At the r2SCAN meta-GGA level, GaFe<sub>5</sub>Mn<sub>2</sub>N<sub>8</sub> in I4/mmm shows a ρ of 6.29 g/cm3, an energy relative to competing phases of 222 meV atom⁻¹, a cohesive energy of 4.53 eV/atom and a density of states at the Fermi level of 0.21 per eV per atom.